At the MACE-MPA-0 (machine-learned potential) level, Ag2 As6 Pb1 Sn3 (P1) shows a lowest q = 0 optical phonon frequency ν_opt (minus sign if imaginary) of 30.08 cm⁻¹.